Simulation summary

* a-Si3N4 with an areal density of 4.3 per nm² for NH2 and 4.3 per nm² for NH, reaction N-H* + Hf(MeCp)2Me(OMe) → N-Hf(MeCp)2(OMe)* + CH4 (Hf(MeCp)2Me(OMe) = methoxo(methyl)bis(methylcyclopentadienyl)hafnium) at a full inhibitor layer of butanal (bound by butanal → C4H8O*; 0.9 per nm²), 1.16 nm² of surface per supercell: rev-vdW-DF2//r2SCAN+rVV10 (remark: not checked against measurements; its edge-sharing tetrahedra may be unusually reactive; one patch of a glass that a learned potential made; the slab has a lower form) ΔE‡ relative to the separated reactants 0.10 eV, activation energy Ea referenced to the adsorbed state 1.09 eV, shift of the transition-state energy by the inhibitor, inhibited less uninhibited surface, each at its best site -0.08 eV, reaction energy to the adsorbed products, relative to the separated reactants -1.66 eV, net reaction energy with reactants and products at infinite separation -1.63 eV
* Si-terminated TiSi(210) (lattice constants b < c < a) with adsorbed CH3Cl: rev-vdW-DF2 (remark: this method missed its lab check on binding energies) harmonic-oscillator adsorption free energy at 10 Pa, 200 °C 0.39 eV, harmonic-oscillator adsorption free energy at 10 Pa, 300 °C 0.61 eV, harmonic-oscillator adsorption free energy at 10 Pa, 400 °C 0.82 eV
* reaction NH3* + F* → NH2* + HF* on the Rh(111) surface: r2SCAN+rVV10//rev-vdW-DF2 (remark: the same calculation in rev-vdW-DF2 missed its lab check; a lower minimum lies just before the saddle; the slab's lower magnetic state isn't used) Ea relative to separately adsorbed reactants 0.77 eV
* non-crystalline In–Ga–Zn oxide with [In]:[Ga]:[Zn] = 1:2:1, O atom (bonded to 2 Ga; to 1 In and 2 Ga without the defect; 2.70 Å from the defect) at an O vacancy (charge 0; the missing O was bonded to 1 In and 2 Ga; nearest metals In at 1.6 Å, Ga at 1.7 Å, Ga at 2.1 Å, Ga at 3.5 Å and Ga at 3.7 Å): r2SCAN meta-GGA (remark: not checked against measurements; a learned potential made the glass; with the core hole its sign may differ) O 1s XPS binding energy shift (initial-state approximation) referenced to the mean of all O sites in the defect-free film -0.56 eV, initial-state O 1s core-level binding energy shift relative to the same atom in the defect-free structure -0.56 eV
* clean (100)-oriented TiN surface, tricarbonyl(trimethylenemethane)ruthenium adsorbed on a full inhibitor layer of pivalic acid (bound by tBuCOOH → C5H9O2* + ½ H2; 3.9 per nm²), 1.78 nm² of surface per supercell: rev-vdW-DF2//r2SCAN+rVV10 (remark: not checked against measurements; its electronic state is in doubt; the reference layer relaxed to a lower form) ΔE_ads for the molecularly adsorbed state (negative = stable) -0.31 eV
* gas-phase transition state leading from RhCl(PF3) and H2O to the oxidative-addition product RhH(OH)Cl(PF3), along the triplet reaction path: ωB97X-D3(BJ) d(O–H) of the breaking bond 1.61 angstrom, O–H Mayer BO (bond being broken) 0.21, Rh···O separation in the nascent bond 2.02 angstrom, Mayer bond order of the incipient Rh···O bond 0.73, Rh···H separation in the nascent bond 1.53 angstrom, Mayer bond order of the incipient Rh···H bond 0.74
* gaseous Rh(allyl)2, name: bis(allyl)rhodium: ωB97X-D3(BJ) zero-point energy 3.875 eV
* amorphous In-Ga-Zn oxide (In:Ga:Zn = 3:1:1), O atom (bonded to 3 In at 2.06 to 2.19 Å), defect-free, quenched sample 2: r2SCAN with semicore states (remark: such values missed their lab check; a learned potential made the glass) C_Q (e²qQ/h) of ¹⁷O 5.32 MHz
* SiH3(NMe2) adsorbed on hydroxylated monoclinic ZrO2(-111), with 4.5 bridging OH per nm², molecular adsorbate, areal density 0.75 nm⁻²: ωB97M-V//r2SCAN+rVV10 (remark: not checked against measurements; a bond of the surface opens) adsorbate binding energy Eb (more negative = stronger binding) -1.93 eV
* ScCl(NCO)⁺ + Cl + 2e⁻ channel in electron ionization of gaseous ScCl2(NCO): r2SCAN-D4//ωB97X-D3(BJ) (remark: not checked against measurements) thermodynamic threshold energy at 0 K 12.03 eV
* gas-phase complex formed between Si(OCH3)3(CH2CH2CH3) and cyclic OSiH2OSiH2 before they react to yield Si(OCH3)2(CH2CH2CH3)(OSiH2OSiH2OCH3), singlet; second reactant: a molecular model of a siloxane ring of two Si; surface modeled: silica: ωB97M-V//ωB97X-D3(BJ) (remark: not checked against measurements) 298 K enthalpy referenced to the isolated reactants -36.1 kJ/mol
* amorphous phase of InGaZnO4 (3 K/ps quench), O atom (bonded to 2 In and 1 Ga; 2.49 Å from the defect) at an O vacancy holding two H (charge +2; as one H on metal and a hydroxyl; the missing O was bonded to 3 In and 1 Zn; nearest metals In at 2.1 Å, In at 2.1 Å, In at 2.6 Å, Zn at 2.7 Å and Ga at 3.2 Å): r2SCAN meta-GGA (remark: such values missed their lab check; a learned potential made the glass) C_Q (e²qQ/h) of ¹⁷O 5.64 MHz, EFG asymmetry parameter η 0.26
* methylated amorphous SiO2 (a model of SiOCH), with 2.8 Si-CH3 and 1.4 OH per nm², reaction O-H* + RuCp2 → O-Ru(C5H5)* + CpH (RuCp2 = bis(cyclopentadienyl)ruthenium) at a full inhibitor layer of butylphosphonic acid (bound by BuPO3H2 + OH* → PC4H10O3* + H2O; 0.7 per nm²), 1.45 nm² cell: optB88-vdW//r2SCAN+rVV10 (remark: not checked against measurements; one patch of a glass that a learned potential made; the slab may have a lower form) ΔE‡ relative to the separated reactants 1.45 eV, activation energy Ea referenced to the adsorbed state 2.38 eV, shift of the transition-state energy by the inhibitor, inhibited less uninhibited surface, each at its best site 0.40 eV, reaction energy to the adsorbed products, relative to the separated reactants 0.67 eV, net reaction energy with reactants and products at infinite separation 2.27 eV
* reaction Mo((CH3)3CN)2Cl2(g) + 1/5 H2O(g) → Mo(s) + 2 CH3C(CH3)NH(g) + 3/5 CH3CCH(g) + 1/5 CO(g) + 2 HCl(g): ωB97M-V with measured sublimation enthalpies (remark: this method missed its lab check) ΔHr at 298 K 2.41 eV
* oxidation of the Si–H bond in the silicon cluster model Si(SiH3)3–H by aqueous H2O2, stepwise oxidation mechanism, 3 additional explicit waters, etchant concentration 1 mol/L: ωB97M-V/SMD//B3LYP-D4 (remark: this method missed its lab check) ΔG‡(25 °C, largest rise from reactants or any earlier minimum) 152.0 kJ/mol, log10 k (Eyring, per bond, k in s⁻¹, 25 °C, 1 M etchant) -13.8, log_10 of the second-order transition-state theory rate constant per bond in M⁻¹ s⁻¹ (25 °C, dilute limit) -13.8
* AlN, Hg substitutional on Al (Hg_Al), most stable geometry for each charge state: HSE06 hybrid DFT (remark: not checked against measurements) P_min (q = +1, EF at VBM), lowest principal value of the elastic dipole tensor Pij (P > 0 for expansion) 8.4 eV, intermediate principal value of the elastic dipole tensor (positive = expansive) for charge state +1, Fermi level at the VBM 15.8 eV, P1 in the +1 charge state for EF = Ev (elastic dipole principal values ordered P1 ≥ P2 ≥ P3, positive for dilatation of the crystal) 19.1 eV